First-principles data

## CrPd3 (Pm-3m, no. 221)
DFT-r2SCAN results
total magnetic moment per atom: 0.79 μ_B/atom

## GaLuOY6 (F-43m, no. 216)
DFT-PBEsol results
V/N: 25.0 Å^3/atom

## CuNi2Sn4 (R-3m, no. 166), (10-11) face, 10.7 Å thin film
DFT-r2SCAN results
average distance from each atom to its closest neighbor: 2.557 Å
film thickness measured between the outermost atomic centers: 9.352 Å
minimum distance between any two atoms: 2.478 Å

## Pt2PdB (Cmcm)
mBEEF results
remark: doubtful: it includes the strain energy of another functional's geometry
formation energy per atom: -0.25 eV per atom

## TaW2Mo (F-43m)
DFT-r2SCAN results
near-Fermi-level density of states (DOS, window half-width ≈ 0.4 eV): 0.433 states/eV per atom

## Co3NiSi4Zr4 (Pm, no. 6)
MS-PBEl results
remark: doubtful: it includes the strain energy of another functional's geometry
mixing energy relative to ZrCoSi and ZrNiSi in the Pnma structure: 5.162 meV per atom

## Bi3Br2NaO4 (Amm2, no. 38), (110) face, 5.9 Å thin film
r2SCAN+D4 results
calculated direct band gap: 2.641 eV

## HfV2O7 (Pa-3), Pb substituting for V, 1 in 8
DFT-r2SCAN results
net spin magnetization integrated over the cell: 1 Bohr magnetons
maximum spin magnetic moment on a single atom: 0.091 Bohr magnetons

## Hf2NiZr (Pnma, no. 62)
DFT-r2SCAN results
unit-cell parameter a: 5.966 Å
cell length b: 9.083 Å
c-axis length: 5.772 Å
D_calc: 10.76 g/cm3
average distance from each atom to its closest neighbor: 2.560 Å
minimum distance between any two atoms: 2.537 Å

## Ga7InS3Se5 (P3m1, no. 156), neutral Ga(i), vs. pure elements, 48 atoms/cell
SevenNet-0 (machine-learned potential) results
remark: doubtful: it includes the strain energy of another functional's geometry
defect formation energy: 1.19 eV

## CaZnSn (F-43m)
DFT-r2SCAN results
near-Fermi-level density of states (DOS, window half-width ≈ 0.2 eV): 0.109 states/eV per atom

## IrPtSi2Y (P4/nmm, no. 129), (100) face, 10.2 Å thin film
r2SCAN+D3(BJ)-ATM results
near-Fermi-level density of states (DOS, window half-width ≈ 0.2 eV): 0.424 states/eV per atom